Formula & Symmetry & Theory & Result \\
\hline
CaCd2As2 & P-3m1 & r²SCAN & effective mass of electrons 0.10 m0 \\
C$_8$H$_{24}$F$_6$N$_2$Tc & R$\bar{3}$, No. 148 & r2SCAN+rVV10 & B/G 3.52; speed of sound (longitudinal) 3.79 km/s; speed of sound (transverse waves) 1.72 km/s; average sound velocity 1.94 km/s; Θ$_D$ 283 K; glass limit of κ$_{lat}$ 0.96 W/m-K \\
ordered HfPtCuIn$_{0.5}$Al$_{0.5}$ & P$\bar{4}$m2, No. 115 & r²SCAN & shortest Hf–Cu bond length 2.71 Å; shortest Hf–Pt bond length 2.71 Å; shortest Pt–Al bond length 2.71 Å; shortest Cu–In bond length 2.83 Å \\
Ca$_2$Zn$_2$In$_3$ intermetallic & Cmcm, No. 63 & r²SCAN & N(E$_F$) 0.44 per eV per atom \\
K$_2$NaPO$_4$ & I$\bar{4}$, No. 82 & r²SCAN & E(VB) − E(VB−1) 0.00 eV \\
Y$_2$Cu$_2$In$_3$ intermetallic & C2/m, No. 12 & r²SCAN & calculated band gap E$_g$ 0.00 eV \\
yttrium rhodium zinc silicide Y$_3$Rh$_9$Zn$_3$Si$_2$ & P$\bar{6}$2m, No. 189 & r²SCAN & n(Y 4d) per atom summed over filled states 2.1; yttrium 4d band centre (filled states only, Fermi level at zero) -2.77 eV; n(Rh 4d) per atom summed over filled states 8.5; rhodium 4d band centre (filled states only, Fermi level at zero) -2.45 eV; n(Zn 3d) per atom summed over filled states 10; zinc 3d band centre (filled states only, Fermi level at zero) -6.94 eV \\
GdYO$_2$Cl$_2$ & P4mm, No. 99 & r²SCAN & shortest Y–O bond length 2.24 Å; shortest Gd–O bond length 2.28 Å; shortest Gd–Cl bond length 3.08 Å; shortest Y–Cl bond length 3.09 Å \\